When triclinic RbNTeO3F4(100) in P-1, no. 2 (O-terminated, with O, half a layer of N2F4 and Rb beneath) is calculated with r2SCAN, the surface energy σ is 0.20 J/m^2.